Calculated properties

Crystal & Symmetry & Method & Bulk modulus [GPa] \\
\hline
GdAuO3 & Pbcm & DFT (r2SCAN) & 126 \\
Ca3La3Os2O12 (calcium lanthanum osmium oxide) & P1 & DFT (r2SCAN) & 147 \\